Calculated properties

| compound | symmetry | case | method | density of states at the Fermi level [states/eV per atom] | energy relative to the unstrained cell [meV/atom] | mean in-plane stress, positive in tension [GPa] |
|---|---|---|---|---|---|---|
| InBNSb | P3m1 | +1.5% biaxial strain in the (11-20) plane | PBEsol | 0.169 | 4.786 | 2.911 |